rhombohedral ordered HgTe0.8Se0.2 in R3m; HSE06+D3; formation energy: -0.20 eV per atom
rhombohedral V7W in R-3m; DFT-r2SCAN; volume: 13.7 Å³ per atom